Simulation summary

Crystal	Symmetry	System	Method	Remark	Result
clean Si0.25Ge0.75(001)-2×1	-	band of the Si-H stretch of SiH bonded to two Ge and Si (one mode per cell) at the reacting site after the step GeH4(g) → GeH3* + H* (at the two atoms of one dimer (bare Si and bare Si)), cell covering 2.5 square nanometres	rev-vdW-DF2	the product may have lower forms	harmonic wavenumber 2065 cm-1
a-InGaZnO (In:Ga:Zn = 1:3:6)	-	O atom (bonded to 1 In, 1 Ga and 2 Zn; to 1 Ga and 2 Zn without the defect; 3.04 Å from the defect) at an O vacancy (charge 0; the missing O was bonded to 1 In and 2 Zn; nearest metals Zn at 1.6 Å, Zn at 1.7 Å, In at 1.9 Å, Zn at 3.0 Å and Zn at 3.0 Å)	r2SCAN	such values missed their lab check; a learned potential made the glass	quadrupole coupling C_Q of ¹⁷O -2.36 MHz; field-gradient asymmetry η 0.89
4H-SiC	-	bismuth-on-carbon substitution (Bi_C), 4H, hex. C site, net charge +1, 1E+20 defects/cc, excl. free-carrier scattering	r²SCAN + T-matrix and Boltzmann transport	this method missed its lab check on dopants that give free carriers	mean phonon-defect scattering rate from the mass change alone (2 THz) 6.1 ns⁻¹; mean phonon-defect scattering rate from the mass change alone (3 THz) 93 ns⁻¹; mean phonon-defect scattering rate from the mass change alone (4 THz) 930 ns⁻¹; mean phonon-defect scattering rate from the mass change alone (6 THz) 120 ns⁻¹; mean phonon-defect scattering rate from the mass change alone (8 THz) 61 ns⁻¹; mean phonon-defect scattering rate from the mass change alone (12 THz) 80 ns⁻¹
acid hydrolysis of the Si–N bond in the silicon nitride cluster model Si(OH)₃-NHSi(OH)₃ by H₃O⁺ in aqueous solution	-	3 extra explicit H2O, [etchant] = 1 M, associative pathway	r²SCAN-D4/SMD//B3LYP-D4	this method missed its lab check	Gibbs energy of the reactant complex relative to the separated reactants (25 °C) 13.0 kJ/mol; Gibbs energy of the first transition state relative to the separated reactants (Si-O forms, 25 °C) 37.2 kJ/mol; Gibbs energy of the intermediate relative to the separated reactants (adduct, 25 °C) 22.2 kJ/mol; Gibbs energy of the second transition state relative to the separated reactants (Si-N breaks and H transfer, 25 °C) 25.1 kJ/mol; Gibbs energy of the product complex relative to the separated reactants (25 °C) -47.1 kJ/mol
gaseous MoCp2(OMe)2	-	name: bis(cyclopentadienyl)dimethoxomolybdenum	ωB97M-V//ωB97X-D3(BJ)	-	Mo 4d share of the orbital emptied by vertical ionization 71 %; C 2p share of the orbital emptied by vertical ionization 16 %; O 2p share of the orbital emptied by vertical ionization 8 %; root-mean-square radius of the orbital emptied by vertical ionization 1.6 Å
TaSi2	P6222	Ti migration by the vacancy mechanism, on Ta's site, paired with a vacancy of Ta	r2SCAN	-	Bader charge of Ti (at the transition state) 1.25 e; magnetic moment of Ti (at the transition state) 0.0 μB; relaxation volume (at the transition state) 2.7 Å³; shortest Ti-Si distance (at the transition state) 2.56 Å; shortest Ti-Ta distance (at the transition state) 3.24 Å
α-cristobalite SiO2(101) with 4.9 single silanols per nm²	-	C atom (in C11H13Hf; bonded to 3 H and Hf) of the adsorbed product of the step O-H* + HfCp2Me2 → O-Hf(C5H5)2Me* + CH4, coverage 0.61 per nm²	r²SCAN ΔSCF on r²SCAN+rVV10 geometries	its lab check passed, but had no case like this; the product may have lower forms	core-level C 1s binding energy (from the vacuum level of the adsorbate-free surface, calibrated to one measured line) 288.84 eV
monoclinic HfO₂	P2₁/c	fluorine–silicon defect pair (F_O–Si_Hf), most stable configuration of each charge state	HSE06	the supercell may bias an open shell's anisotropy; its two charges lie on unlike sites or axes; a charge isn't stable at this strain; not checked against measurements	transition level above the valence band top at a hydrostatic volume change of +1.5% (0/-1) 4.611 eV; transition level above the valence band top at -2% biaxial strain in the (001) plane (0/-1) 4.957 eV; transition level above the valence band top at +2% biaxial strain in the (001) plane (0/-1) 4.450 eV; transition level above the valence band top at +1% strain under uniaxial stress along [100] (0/-1) 4.634 eV
a-Si₃N₄ surface bearing 4.3 NH₂ groups and 4.3 NH groups per nm²	-	reaction N-H* + Ru(EtCp)2 → N-Ru(EtCp)* + EtCpH (Ru(EtCp)2 = bis(ethylcyclopentadienyl)ruthenium) at a full inhibitor layer of benzotriazole (bound by benzotriazole + NH2* → C6H4N3* + NH3; 3.4 per nm²), cell footprint 1.16 nm²	r²SCAN+rVV10	not checked against measurements; a structure isn't fully relaxed; from a constrained structure, not a true saddle; its edge-sharing tetrahedra may be unusually reactive; one patch of a glass that a learned potential made; the slab has a lower form	transition-state energy (relative to the separated reactants) 5.82 eV; activation barrier (from the adsorbed state) 6.52 eV; shift of the transition-state energy by the inhibitor (inhibited less uninhibited surface, each at its best site) 4.20 eV
EtSH adsorbed on AlN(0001), with NH2 on three in four of the top Al atoms and NH3 on the rest	-	molecular adsorbate, areal density 1.00 nm⁻²	r²SCAN+rVV10	the slab has an unscreened polarization field	net Bader charge on the adsorbate -0.02 e; vacuum level shift on adsorption 0.26 eV
CH₃OH* dissociation to CH₂OH* + H* on Cl/Rh(111) with 6.0 Cl atoms/nm²	-	1.01 nm² of surface per periodic cell	harmonic transition-state theory on RPBE//rev-vdW-DF2	-	log10 of the forward rate constant in s⁻¹ (200 °C) 3.1; log10 of the forward rate constant in s⁻¹ (300 °C) 4.7; log10 of the forward rate constant in s⁻¹ (400 °C) 5.8; log10 of the backward rate constant in s⁻¹ (300 °C, per site at unit coverages) 8.5
Al₂Y	Fd-3m	randomly distributed Al_Y substitutional defects, Y-site fraction 18%, overall site fraction 5.9/100	r²SCAN on PBEsol geometries	-	density of states at the Fermi level 0.51 states/(eV atom)
a-InGaZnO (In:Ga:Zn = 1:1:2)	-	O atom (bonded to 1 In and 2 Ga; 2.69 Å from the defect) at an O vacancy (charge +2; the missing O was bonded to 2 Ga and 1 Zn; nearest metals Ga at 1.7 Å, Zn at 1.9 Å, Ga at 1.9 Å, Zn at 3.3 Å and In at 3.3 Å)	r2SCAN	such values missed their lab check; a learned potential made the glass; the structure isn't a minimum in HSE06; includes a lasting rearrangement of the glass	quadrupole coupling C_Q of ¹⁷O 6.18 MHz; field-gradient asymmetry η 0.28
gas-phase reaction MnCp(CO)2(SMe2) → MnCp(CO)2 + Me2S	-	-	a collision-limit estimate on CCSD(T)//PBE0-D3(BJ)	not checked against measurements; a ground state's spin is unsure	log10 of an upper bound on the high-pressure rate constant in s⁻¹ (200 °C) 1.9; log10 of an upper bound on the high-pressure rate constant in s⁻¹ (300 °C) 5.1; log10 of an upper bound on the high-pressure rate constant in s⁻¹ (400 °C) 7.3
Pt(CO)(PH₃)⁻ formation from gaseous Pt(CO)₂(PH₃) by electron-induced dipolar dissociation with loss of CO⁺	-	-	r²SCAN-D4//ωB97X-D3(BJ)	not checked against measurements	thermochemical threshold energy at 0 K 14.76 eV
the gas-phase reaction MoCl5 + SiF(OSiH3)3 → MoCl4F + SiCl(OSiH3)3	-	second reactant: a molecular model of a fluoride; surface modeled: silica	ωB97X-D3(BJ)	-	activation entropy at 298 K and 1 bar (from separated reactants, doublet path) -209.2 J/(mol K); zero-point contribution to the activation enthalpy (from separated reactants, doublet path) 2.2 kJ/mol
a-InGaZnO (In:Ga:Zn = 5:1:3)	-	O atom (bonded to 2 In, 1 Ga and 1 Zn at 1.92 to 2.28 Å), melt-quench model no. 1, without defects	LAK on r²SCAN geometries	such values missed their lab check; a learned potential made the glass	quadrupole coupling C_Q of ¹⁷O -1.72 MHz
wet-etch step in which HF in water breaks the Si-C bond of the SiC or SiCO model cluster Si(OH)₃-CH(SiH₃)₂	-	3 extra explicit H2O, [etchant] = 1 M, associative pathway	r²SCAN-D4/SMD//B3LYP-D4	this method missed its lab check	Gibbs energy of the reactant complex relative to the separated reactants (25 °C) 11.3 kJ/mol; Gibbs energy of the first transition state relative to the separated reactants (Si-F forms, 25 °C) 53.4 kJ/mol; Gibbs energy of the intermediate relative to the separated reactants (adduct, 25 °C) 45.9 kJ/mol; Gibbs energy of the second transition state relative to the separated reactants (Si-C breaks and 2 H transfers, 25 °C) 121.8 kJ/mol; Gibbs energy of the product complex relative to the separated reactants (25 °C) -82.7 kJ/mol
a-InGaZnO (In:Ga:Zn = 2:1:1)	-	Ga atom (bonded to 5 O; 3.30 Å from the defect) at an O vacancy (charge 0; the missing O was bonded to 3 In; nearest metals In at 1.7 Å, In at 1.9 Å, In at 2.3 Å, In at 3.1 Å and Ga at 3.3 Å)	r2SCAN	such values missed their lab check; a learned potential made the glass	quadrupole coupling C_Q of ⁷¹Ga 15.1 MHz; field-gradient asymmetry η 0.51
homoepitaxial Pd adatom on Pd(100)	-	-	transition-state theory on PBEsol	the same calculation in r2SCAN+rVV10 missed its lab check on barriers; the prefactor is assumed, and may be tenfold off	rate per path of exchange with a surface atom (25 °C) 0.00047 s⁻¹; rate per path of exchange with a surface atom (100 °C) 0.69 s⁻¹; rate per path of exchange with a surface atom (250 °C) 2900 s⁻¹; rate per path of exchange with a surface atom (400 °C) 290000 s⁻¹
single Pd atom on free-standing graphene with an O-doped divacancy (4 rim C atoms replaced by O)	-	-	rev-vdW-DF2 on r²SCAN+rVV10 geometries	the same calculation in r2SCAN+rVV10 missed its lab check	binding energy (at its deepest site, against the free atom, positive if bound) 1.55 eV; energy relative to the free atom (at the transition state for passing through) 0.66 eV; energy relative to an adatom on the pristine sheet (at its deepest site) -0.24 eV; energy relative to an adatom on the pristine sheet (at the transition state for passing through) 1.96 eV
clean amorphous InGaZnO₄	-	C atom (bonded to 3 H and N; one of 2 alike) of intact adsorbed SiMe3(NMe2), surface concentration Γ = 0.86 nm⁻²	r²SCAN ΔSCF on r²SCAN+rVV10 geometries	its lab check passed, but had no case like this; one small patch, and a learned potential made the glass	core-level C 1s binding energy (from the vacuum level of the adsorbate-free surface, calibrated to one measured line) 291.55 eV
bare Ru(0001)	-	reaction HfCl4 → HfCl3* + Cl* at a full inhibitor layer of trichloro(propyl)silane (bound by Si(nPr)Cl3 → SiC3H7Cl* + 2 Cl*; 1.3 per nm²), 1.57 nm² cell	r²SCAN+rVV10	not checked against measurements; the inhibitors move aside, over an unknown barrier	reaction energy (from the separated reactants to the adsorbed products) -2.84 eV
organosilicate glass (SiCOH) with one methyl group to each Si (modelled as Si22C22O33H66)	-	reaction Si-CH3 + H2O → Si-OH + CH4 of one molecule with one Si-CH3 bond, at one 1.85 Å bond picked for a low transition state, with the attacked Si bonded to 2 O and 2 C, and the leaving C to 3 H and 1 Si at angles of 111°, 111° and 113° to the bond, with the molecule beside it, before it reacts	r²SCAN+rVV10	the glass is a bond-switching model	Bader charge of the attacked Si 3.04 e; Bader charge of the leaving C -0.73 e; Bader charge of the molecule's O -1.27 e; Bader charge of the transferred H 0.61 e